Computed values

| compound | symmetry | case | functional | result |
|---|---|---|---|---|
| B2 RhAl | No. 221 | uniaxial [110] strain of -2% | r²SCAN | density of states within about 0.2 eV of the Fermi energy 0.279 states/eV per atom; ⟨v<sub>F</sub>⟩ 5.632 10⁵ m/s; strain energy 4.905 meV per atom; σ<sub>uniaxial</sub> (tensile > 0) -5.862 GPa |
| Be<sub>4</sub>Se<sub>3</sub>S | No. 38 | - | r²SCAN | lowest optical phonon frequency at Γ (imaginary shown as negative) 46.79 cm-1; orientationally averaged electronic relative permittivity ε<sub>r</sub>,∞ 5.211; directionally averaged long-wavelength refractive index 2.283 |